{"compound": "Fe4Pt", "space_group": "I4/m, No. 87", "method": "r2SCAN", "mean atoms-in-molecules (AIM) basin volume for Fe [Å³]": 11.2, "mean atoms-in-molecules (AIM) basin volume for Pt [Å³]": 18.4}
{"compound": "PbSn5Cl12", "space_group": "C2/m, No. 12", "method": "r2SCAN+rVV10", "mean atoms-in-molecules (AIM) basin volume for Pb [Å³]": 24.1, "mean atoms-in-molecules (AIM) basin volume for Sn [Å³]": 22.9, "mean atoms-in-molecules (AIM) basin volume for Cl [Å³]": 32.1}
{"compound": "AmTeO5", "space_group": "P-1, No. 2", "method": "r2SCAN", "mean atoms-in-molecules (AIM) basin volume for Am [Å³]": 15.7, "mean atoms-in-molecules (AIM) basin volume for Te [Å³]": 8.5, "mean atoms-in-molecules (AIM) basin volume for O [Å³]": 14.4}
{"compound": "La6RuRh2Pd", "space_group": "R3", "method": "r2SCAN", "mean atoms-in-molecules (AIM) basin volume for La [Å³]": 28.6, "mean atoms-in-molecules (AIM) basin volume for Ru [Å³]": 31.2, "mean atoms-in-molecules (AIM) basin volume for Rh [Å³]": 31.5, "mean atoms-in-molecules (AIM) basin volume for Pd [Å³]": 31.9}